[TiO(C2F3O2)(OH)(H2O)3]⁰(aq), distorted octahedral, singlet, ligand bound by 1 carboxyl O; ligand, in any protonation state: trifluoroacetate / B3LYP-D4/C-PCM with no outer waters / Ti–O(carboxyl) bond length 2.110 angstrom / Ti–O bond length for the oxo ligand 1.645 angstrom / r(Ti-OH) 1.868 angstrom / r_min(Ti–O_water) 2.130 angstrom / longest Ti–O(H2O) bond 2.491 angstrom
gas-phase dissociation Ni(MeCp)(allyl) → Ni(allyl) + MeCp / r2SCAN-D4//ωB97X-D3(BJ) (remark: not checked against measurements) / dissociation energy at 0 K 4.14 eV